* CaZr$_{2}$SeO$_{8}$ (space group Cmmm): MS-B86bl ΔE$_{f}$ -2.2 eV/atom
* LuTaS$_{4}$ (space group C2/c): BEEF-vdW (remark: doubtful: it includes the strain energy of another functional's geometry) ΔE$_{f}$ -1.3 eV/atom
* AgNiIn$_{2}$Bi$_{2}$ (space group F222): PET-OMat-S (machine-learned potential) ΔE$_{f}$ 0.1 eV/atom
* AgInGa4Te2S2Se4 (space group P2): LDA ΔE$_{f}$ -0.5 eV/atom
* Mg$_{4}$SSe$_{2}$Te (space group P$\bar{4}$m2): r²SCAN+rVV10 (remark: doubtful: it includes the strain energy of another functional's geometry) ΔE$_{f}$ -1.4 eV/atom
* RuRh3 (space group I4/mmm): LDA ΔE$_{f}$ 0.0 eV/atom
* frankdicksonite (BaF$_{2}$): r2SCAN ΔE$_{f}$ -4.2 eV/atom [expt.: formation enthalpy -287.7 kcal/mol, or -4.1586 eV/atom]
* BaPdCuGa (space group R3m): PBEsol ΔE$_{f}$ -0.4 eV/atom